Calculated properties

| crystal | space group | method | result |
|---|---|---|---|
| K3O4V | I-42m | r2SCAN+rVV10 | maximum phonon frequency ω_max at the Gamma point (no NAC) 831 1/cm; scattering efficiency S of the strongest band at Raman shifts from 120 to 400 cm⁻¹ 52.5 10⁻⁹ per cm and steradian; total Raman scattering efficiency in the 120–400 cm⁻¹ range (excluding LO modes) 107.1 10⁻⁹ per cm and steradian; peak area of the strongest Raman mode in the 120–400 cm⁻¹ region normalized to the area of the entire spectrum 24 % |
| K2Pb2S3 | C2/c | r²SCAN | maximum phonon frequency ω_max at the Gamma point (no NAC) 275 1/cm; position of the strongest IR band 173 1/cm; relative contribution of the strongest band to the total infrared intensity 32 %; IIR of the most intense line 550 km/mol per formula unit; total IR intensity per unit volume 7.28 km/mol per Å³ |
| AlP2 | Pa-3 | r²SCAN | maximum phonon frequency ω_max at the Gamma point (no NAC) 503 1/cm; frequency of the lowest-lying optical mode 129 1/cm; rms vibrational wavenumber 287 1/cm |
| LaAsO4 | I41/a | r²SCAN | maximum phonon frequency ω_max at the Gamma point (no NAC) 829 1/cm; phonon frequency ω of the strongest Raman-active mode with 120 < ω < 400 cm⁻¹ 335 1/cm; scattering efficiency S of the strongest band at Raman shifts from 120 to 400 cm⁻¹ 81.7 10⁻⁹ per cm and steradian; total Raman scattering efficiency in the 120–400 cm⁻¹ range (excluding LO modes) 213.1 10⁻⁹ per cm and steradian; peak area of the strongest Raman mode in the 120–400 cm⁻¹ region normalized to the area of the entire spectrum 13 % |
| C4Lu2RhSc | Immm | r²SCAN | maximum phonon frequency ω_max at the Gamma point (no NAC) 1093 1/cm; frequency of the lowest-lying optical mode 126 1/cm; rms vibrational wavenumber 440 1/cm |
| Rb5Hf2Cl13 | C2/m | r²SCAN | maximum phonon frequency ω_max at the Gamma point (no NAC) 334 1/cm; phonon frequency ω of the strongest Raman-active mode with 120 < ω < 400 cm⁻¹ 334 1/cm; scattering efficiency S of the strongest band at Raman shifts from 120 to 400 cm⁻¹ 74.1 10⁻⁹ per cm and steradian; total Raman scattering efficiency in the 120–400 cm⁻¹ range (excluding LO modes) 220.9 10⁻⁹ per cm and steradian; peak area of the strongest Raman mode in the 120–400 cm⁻¹ region normalized to the area of the entire spectrum 30 % |
| CaRh2Si2 | I4/mmm | r²SCAN | maximum phonon frequency ω_max at the Gamma point (no NAC) 413 1/cm; frequency of the lowest-lying optical mode 172 1/cm; rms vibrational wavenumber 260 1/cm |
| antifluorite Li2Te | - | r2SCAN+rVV10 | maximum phonon frequency ω_max at the Gamma point (no NAC) 307 1/cm; phonon frequency ω of the strongest Raman-active mode with 120 < ω < 400 cm⁻¹ 307 1/cm; scattering efficiency S of the strongest band at Raman shifts from 120 to 400 cm⁻¹ 53.3 10⁻⁹ per cm and steradian; total Raman scattering efficiency in the 120–400 cm⁻¹ range (excluding LO modes) 53.3 10⁻⁹ per cm and steradian; peak area of the strongest Raman mode in the 120–400 cm⁻¹ region normalized to the area of the entire spectrum 100 % |